DFT results

When C12H14BrCuN2 (P-1) is calculated with r2SCAN+rVV10, the hole mass (at 16° from [10−1]) is 33 m_e.
We ran r2SCAN meta-GGA on V3MoMn2 (P4/mmm) (remark: may be wrong, to judge by measurements) and found that its mean spins with what they induce (Mn) is 2.59 μB.
We ran r2SCAN meta-GGA on InNbSeS (P3m1, No. 156) and found that its plasma frequency is 3.18 eV, its rms Fermi velocity is 4.62 ×10⁵ m/s, its resistivity times mean free path is 25.4 ×10⁻¹⁶ Ω m², its lowest plasma frequency is 2.59 eV, its highest plasma frequency is 3.44 eV and its resistivity times mean free path along best axis is 22.0 ×10⁻¹⁶ Ω m².
When Ag<sub>2</sub>BiF<sub>5</sub> (Pnma, No. 62) is calculated with r2SCAN meta-GGA, the energy above hull is 21 meV/atom, the cohesive energy is 3.42 eV/atom, the density is 7.56 g/cm³ and the formation energy with spin-orbit coupling is -1.793 eV/atom.